L12 Co$_3$V, +2% biaxial strain in the (111) plane
functional: PET-MAD-S 1.6 (machine-learned potential)
strain energy per atom: 13.50 meV per atom
avg. in-plane stress (+ = tension): 9.869 GPa

Mg2NiAl in P63/mmc, -0.75% uniaxial strain along [1-100]
functional: EAM (force field)
strain energy per atom: 0.102 meV per atom
uniaxial stress (+ tensile, − compressive): -0.222 GPa

ε-Ti$_2$N, +1.2% biaxial strain in the (110) plane
functional: SevenNet-l3i5 (machine-learned potential)
strain energy per atom: 4.439 meV per atom
avg. in-plane stress (+ = tension): 4.637 GPa

COTe in R3m, +1% uniaxial strain along [11-20]
functional: r²SCAN+D3(BJ)
strain energy per atom: 0.068 meV per atom
uniaxial stress (+ tensile, − compressive): 0.079 GPa

InHf$_3$O in Cmcm, -3% biaxial strain in the (001) plane
functional: MACE-MPA-0 (machine-learned potential)
strain energy per atom: 22.41 meV per atom
avg. in-plane stress (+ = tension): -7.284 GPa

MoW$_2$Ta$_3$ in Cmmm, +0.5% biaxial strain in the (100) plane
functional: PBEsol
remark: doubtful
strain energy per atom: 0.800 meV per atom

Zr$_3$PbBa$_2$O$_9$ in C2, +3.6% biaxial strain in the (100) plane
functional: PET-OMat-S+D3(BJ) (machine-learned potential)
strain energy per atom: 28.26 meV per atom
avg. in-plane stress (+ = tension): 7.742 GPa

Au$_2$Sr$_2$PAs in P$\bar{6}$m2, -1.2% uniaxial strain along [11-20]
functional: PBEsol+D3
strain energy per atom: 1.282 meV per atom
uniaxial stress (+ tensile, − compressive): -1.527 GPa

red lead (Pb$_3$O$_4$), -1.2% uniaxial strain along [110]
functional: PET-OMat-S (machine-learned potential)
strain energy per atom: 0.512 meV per atom
uniaxial stress (+ tensile, − compressive): -0.699 GPa

InGaWO6 in P-31c, -1% uniaxial strain along [0001]
functional: r2SCAN
strain energy per atom: 0.663 meV per atom
uniaxial stress (+ tensile, − compressive): -1.587 GPa

Al$_5$GaP$_6$ in P31m, -0.5% uniaxial strain along [11-20]
functional: GFN1-xTB (tight binding)
strain energy per atom: 0.166 meV per atom
uniaxial stress (+ tensile, − compressive): -0.512 GPa

Ni$_4$CoMn$_3$ in P4/mmm, -1.5% biaxial strain in the (001) plane
functional: MEAM (force field)
strain energy per atom: 3.359 meV per atom
avg. in-plane stress (+ = tension): -3.206 GPa

Sn$_2$In$_5$ in C2/m, +0.5% uniaxial strain along [100]
functional: r2SCAN
strain energy per atom: 0.049 meV per atom
uniaxial stress (+ tensile, − compressive): 0.258 GPa

CoNiAl2 in Pmma, +1% biaxial strain in the (010) plane
functional: PET-OMat-S (machine-learned potential)
strain energy per atom: 1.530 meV per atom
avg. in-plane stress (+ = tension): 2.103 GPa

Al$_2$W$_3$Mo$_2$Ta in C2, -1.5% biaxial strain in the (001) plane
functional: EAM (force field)
strain energy per atom: 11.39 meV per atom
avg. in-plane stress (+ = tension): -7.344 GPa

BiCu$_6$SbSe$_8$ in Amm2, +3.6% biaxial strain in the (001) plane, other dimensions held
functional: PBEsol
strain energy per atom: 23.16 meV per atom
avg. in-plane stress (+ = tension): 4.245 GPa

Zn$_2$NiO$_4$ in Imma, -2.25% biaxial strain in the (010) plane, other dimensions held
functional: r2SCAN
remark: doubtful
strain energy per atom: 14.43 meV per atom

Cr$_6$Fe$_7$ in R$\bar{3}$m, +2% biaxial strain in the (0001) plane
functional: MEAM (force field)
strain energy per atom: 9.030 meV per atom
avg. in-plane stress (+ = tension): 5.742 GPa

Ni$_4$PdPtRu$_2$ in Pmm2, +1% biaxial strain in the (010) plane
functional: PET-OMAD-S (machine-learned potential)
strain energy per atom: 2.291 meV per atom
avg. in-plane stress (+ = tension): 2.940 GPa

TiAl2 in Cmmm, +4.5% shear strain between [001] and [010]
functional: MEAM (force field)
strain energy per atom: 7.338 meV per atom
τ$_{shear}$: 3.179 GPa

SnTi$_2$ in P6$_3$/mmc, -1.2% biaxial strain in the (10-10) plane
functional: PET-OMat-S (machine-learned potential)
strain energy per atom: 3.471 meV per atom
avg. in-plane stress (+ = tension): -2.568 GPa

CuAuInAlTe4 in I-4, -1.6% biaxial strain in the (110) plane
functional: r2SCAN
strain energy per atom: 4.489 meV per atom
avg. in-plane stress (+ = tension): -1.508 GPa

Ni$_2$Ca$_5$Sr$_3$S$_{12}$ in R32, -1.6% biaxial strain in the (11-20) plane
functional: PET-OMAD-S (machine-learned potential)
strain energy per atom: 3.209 meV per atom
avg. in-plane stress (+ = tension): -1.561 GPa

SnPb$_3$Te$_4$ in C2/m, -1% biaxial strain in the (001) plane
functional: GFN1-xTB (tight binding)
strain energy per atom: 2.399 meV per atom
avg. in-plane stress (+ = tension): -1.212 GPa

BiScO$_3$ in Cc, +0.75% uniaxial strain along [001]
functional: MACE-MPA-0+D3(BJ) (machine-learned potential)
strain energy per atom: 0.408 meV per atom
uniaxial stress (+ tensile, − compressive): 1.269 GPa

Sb2S3, sheet, -0.8% uniaxial strain along a shortest lattice vector
functional: PBEsol
strain energy per atom: 0.338 meV per atom
in-plane uniaxial stress (+ tensile, − compressive): -0.339 N/m

InSiTe$_3$ in P$\bar{3}$1m, +0.5% biaxial strain in the (0001) plane
functional: SevenNet-l3i5+D3(BJ) (machine-learned potential)
strain energy per atom: 0.348 meV per atom
avg. in-plane stress (+ = tension): 0.359 GPa

YSc2InN in P4/mmm, +1.5% biaxial strain in the (100) plane
functional: MACE-MPA-0 (machine-learned potential)
strain energy per atom: 4.172 meV per atom
avg. in-plane stress (+ = tension): 2.207 GPa

AlGa$_3$As$_3$Sb in R3m, -1.2% biaxial strain in the (0001) plane
functional: PET-OMat-S+D3(BJ) (machine-learned potential)
strain energy per atom: 3.007 meV per atom
avg. in-plane stress (+ = tension): -1.690 GPa

Sr2Nb2O7 in Cmc21, -3% uniaxial strain along [100], other dimensions held
functional: SevenNet-0 (machine-learned potential)
strain energy per atom: 10.92 meV per atom
uniaxial stress (+ tensile, − compressive): -8.085 GPa

AuCuCs$_2$Cl$_2$Br$_4$ in I4/mmm, -3% uniaxial strain along [100], other dimensions held
functional: r2SCAN
strain energy per atom: 3.172 meV per atom
uniaxial stress (+ tensile, − compressive): -1.049 GPa

ilmenite TiNiO$_3$, +1% uniaxial strain along [0001]
functional: MACE-MPA-0 (machine-learned potential)
strain energy per atom: 0.702 meV per atom
uniaxial stress (+ tensile, − compressive): 2.155 GPa